First-principles data

Q: What does HSE06 give for a vacancy of Ga next to interstitial H in wurtzite GaN [P63mc] (charge +1, spin 3/2, about Cs symmetry, nucleus: Ga with 4 N at 1.93 to 1.95 Å, 1.94 Å from the atom with the most spin, mean of 2 alike) (remark: a state with opposed spins is lower; the ground state is unsure; the isotropic part lacks core polarization)?
A: The isotropic ⁶⁹Ga hyperfine coupling a is -33.7 MHz and the axial ⁶⁹Ga hyperfine coupling b (A∥ = a + 2b) is -0.33 MHz.

Task: estimate the HSE06 result for N_i in β-gallium oxide (charge +2, spin 1/2, about C1 symmetry, nucleus: Ga with 4 O at 1.83 to 1.89 Å, 2.86 Å from the atom with the most spin) (remark: the isotropic part lacks core polarization).
Answer: isotropic ⁶⁹Ga hyperfine coupling a -8.41 MHz and axial ⁶⁹Ga hyperfine coupling b (A∥ = a + 2b) 0.97 MHz